DFT results

Formula & Space group & Case & Method & Result \\
\hline
β-ZrMo$_2$O$_8$ & - & -2.4% uniaxial strain along [010] & r2SCAN meta-GGA & lowest zone-center optical phonon frequency (negative if imaginary) 62.88 cm^-1; ε$_∞$ (isotropic average) 4.629; orientationally averaged refractive index in the long-wavelength limit 2.152 \\
rhombohedral In$_3$Ga$_2$P$_2$Sb$_3$ & #160 & - & r2SCAN meta-GGA & lowest zone-center optical phonon frequency (negative if imaginary) 29.16 cm^-1 \\
cubic Mg$_4$Se$_3$O & #215 & - & HSE06 hybrid DFT & lowest zone-center optical phonon frequency (negative if imaginary) 86.76 cm^-1 \\
A15 V$_3$Ga & #223 & - & MACE-MPA-0 (machine-learned potential) & lowest zone-center optical phonon frequency (negative if imaginary) -69.08 cm^-1 \\
monoclinic HfSe$_2$ & #14 & - & DFT (PBEsol) & lowest zone-center optical phonon frequency (negative if imaginary) 53.52 cm^-1 \\
tetragonal Cs$_2$Li$_4$Br$_5$Cl & #121 & at 1 GPa & HSE06 hybrid DFT & lowest zone-center optical phonon frequency (negative if imaginary) 48.74 cm^-1 \\
rock-salt ScS & #225 & +3.6% uniaxial strain along [110] & AM05 & lowest zone-center optical phonon frequency (negative if imaginary) 304.3 cm^-1 \\
Ti2SiPTe2 & P-4m2 & on the lattice of Hf2SiPTe2 & HSE06+D3(BJ) & lowest zone-center optical phonon frequency (negative if imaginary) 70.00 cm^-1 \\